Simulation summary

According to rev-vdW-DF2, H₂ on Si-terminated C54 TiSi₂(111) with 8.8 preadsorbed Si atoms per nm² (cell cross-section 1.36 nm^2) has a d(H–H) in the adsorbate of 0.75 Å.